| formula | space group | case | functional | remark | result | expt. |
|---|---|---|---|---|---|---|
| InGa2 | I4/mmm | on the lattice of InSn2 | DFT-PBEsol | doubtful: it relaxed to a cell whose proportions differ from the given one's by over 8% | N(E) within ~0.2 eV of E_F 0.542 states/eV per atom; average Fermi velocity 8.753 10⁵ m/s; Drude ħω_p (rms average over x, y and z) 8.427 eV; in-plane Drude plasma frequency 8.918 eV; ω_p ∥ c 7.348 eV; ⟨ρλ⟩ (orientational average) 8.552 10⁻¹⁶ Ω m² | - |
| Hg2Zn3S3Te2 | R3m, #160 | - | DFT (LDA) | - | mean atomic volume 24.3 A^3/atom | - |
| Zn2PtO4 | Cmmm | - | hybrid DFT (HSE06) | - | mean atomic volume 11.4 A^3/atom | - |
| Ni2AgSn | Cmcm, #63 | - | DFT (LDA) | - | theoretical E_gap 0.00 eV | - |
| Nb3W | Pm-3n | +2.25% shear strain between [001] and [110] | PET-OMat-S (machine-learned potential) | - | total energy per atom referenced to zero strain 1.334 meV atom⁻¹; shearing stress (τ) 1.036 GPa | - |
| Pb2CdSnTe4 | P2/m, #10 | - | SevenNet-0 (machine-learned potential) | - | Voigt–Reuss–Hill shear modulus 17.00 GPa; VRH Young's modulus 44.36 GPa; ν_VRH 0.305; longitudinal sound speed in the polycrystalline material 2.885 km s⁻¹; aggregate shear-wave velocity V_S 1.528 km s⁻¹; elastic Debye temperature θ_D 158.6 K | - |
| ZnZr2N | R-3m, #166 | - | DFT-PBEsol | - | theoretical E_gap 0.00 eV | - |
| Ga8Sb5As3 | I-4m2, #119 | - | DFT-PBEsol | - | average κ_L at room temperature 17.37 W/mK; in-plane (⊥ c) lattice thermal conductivity at room temperature 17.26 W/mK; phonon thermal conductivity along the c-axis at room temperature 17.58 W/mK; isotropic average of the lattice thermal conductivity tensor at room temperature in the absence of isotopic disorder 17.61 W/mK | - |
| lithia | P42/mnm, #136 | under biaxial strain of +2% in the (001) plane | DFT-PBEsol | - | a 4.374 Å; unit cell dimension c 3.042 Å; mass density 1.705 g/cc; mean nearest-neighbour (NN) spacing 1.917 Å; shortest O–X distance (X in the first shell) 1.917 Å; longest center-to-vertex distance in the O coordination polyhedron 1.926 Å | unstrained Li2O (Fm-3m): density = 2013 kg/m³ (298 K) |
| PtRuCuAl | P42/mmc, #131 | - | hybrid DFT (HSE06) | - | theoretical E_gap 0.00 eV | - |
| Mo2InGaO8 | Imm2, #44 | - | DFT (LDA) | doubtful: it includes the strain energy of another functional's geometry | mixing energy relative to MoGaO4 and MoInO4 in the I41md structure 5.849 meV atom⁻¹ | - |
| Sr2BiSbO6 | R-3, #148 | - | SevenNet-l3i5 (machine-learned potential) | - | Voigt–Reuss–Hill shear modulus 47.76 GPa; VRH Young's modulus 126.4 GPa; C11 208.5 GPa; C12 100.6 GPa; C13 74.08 GPa; C33 171.8 GPa | - |
| ditantalum silicide | I4/mcm, #140 | under biaxial strain of -1.2% in the (110) plane | DFT-PBEsol | without LO-TO splitting | highest optical phonon frequency at Γ 459 1/cm | - |
| TaNbWSi6 | P2, #3 | - | AM05 | - | mean atomic volume 13.9 A^3/atom | - |
| W2CuGa | Pmmm, #47 | - | DFT (r2SCAN) | doubtful | average Fermi velocity 5.853 10⁵ m/s | - |
| NaYSSe | R3m, #160 | - | DFT-PBEsol | - | theoretical E_gap 1.83 eV | - |